Calculated properties

ScFeSi (space group I4/mmm) by MACE-MPA-0 (machine-learned potential) -> K_0 101 GPa
cubic Ir6ScYB (space group F-43m) by DFT (r2SCAN) -> K_0 253 GPa
monoclinic Ca6Sr2SiGe3 (space group Pm) by PET-OMat-S+D3(BJ) (machine-learned potential) -> K_0 37 GPa
tetragonal Ag5ScY4 (space group P4/mmm) by PET-OMAD-S (machine-learned potential) -> K_0 71 GPa
La4CuPdSn8 (space group Cm) by MACE-MPA-0 (machine-learned potential) -> K_0 63 GPa
SrPbScBiO6 (space group R3) by DFT (r2SCAN) -> K_0 129 GPa
triclinic Al2Se2S (space group P1) by PET-MAD-S 1.6 (machine-learned potential) -> K_0 34 GPa
monoclinic PbCdK2O4 (space group P2/m) by MACE-MPA-0 (machine-learned potential) -> K_0 69 GPa
K2LiAlH6 (space group Fm-3m) by DFT (r2SCAN) -> K_0 33 GPa
monoclinic Mg3Ag2Y2 (space group C2/m) by DFT (r2SCAN) -> K_0 57 GPa
LaYCu2Si2 (space group P-3m1) by DFT-PBEsol -> K_0 97 GPa
orthorhombic ordered Sn0.6Si0.4 (space group Imm2) by PET-OMAD-S (machine-learned potential) -> K_0 53 GPa
Ba3CaTe4 (space group Cmmm) by PET-MAD-S 1.6 (machine-learned potential) -> K_0 33 GPa
orthorhombic ZrPdCoSi2 (space group F222) by PET-OMat-S (machine-learned potential) -> K_0 166 GPa
NbV2C (space group Cmcm) by PET-OMAD-S (machine-learned potential) -> K_0 235 GPa
orthorhombic Au6Pd5Cr (space group Immm) by DFT-PBEsol (remark: not the ground state) -> K_0 183 GPa
tetragonal Ga2NiRhLa (space group P4/nmm) by MACE-MPA-0 (machine-learned potential) -> K_0 86 GPa
tetragonal Ni2RhRu (space group I-4m2) by PET-OMat-S (machine-learned potential) -> K_0 241 GPa
Zr8Pt2In3Ga3 (space group I4/mmm) by DFT-PBEsol -> K_0 118 GPa
orthorhombic CuLa3 (space group Pnma) by HISS -> K_0 33 GPa
tetragonal In5PAs2Sb2 (space group I-4m2) by PET-OMat-S (machine-learned potential) -> K_0 44 GPa
rhombohedral Ga3AlAuCu3Zr4 (space group R3m) by MACE-MPA-0 (machine-learned potential) -> K_0 99 GPa
V2Ru (space group P-3m1) by PET-OMat-S (machine-learned potential) -> K_0 222 GPa
orthorhombic NiSbAs (space group Pmn21) by MACE-MPA-0 (machine-learned potential) -> K_0 103 GPa
monoclinic Hg3CdMgO5 (space group Cm) by MACE-MPA-0 (machine-learned potential) -> K_0 99 GPa
monoclinic Ga4InP3NSb (space group Cm) by PET-OMat-S (machine-learned potential) -> K_0 70 GPa
CoRhF6 (space group R-3) by DFT-PBEsol -> K_0 42 GPa
trigonal CuYS2 (space group P3m1) by DFT-PBEsol -> K_0 85 GPa
triclinic FeCd4OTe3Se (space group P1) by SevenNet-l3i5 (machine-learned potential) -> K_0 38 GPa
Cd2Al3InO8 (space group R-3m) by MACE-MPA-0 (machine-learned potential) -> K_0 152 GPa
tetragonal IrTi2Si2 (space group P4/mbm) by DFT-PBEsol -> K_0 195 GPa
monoclinic Mo10W (space group C2/m) by MACE-MPA-0 (machine-learned potential) -> K_0 314 GPa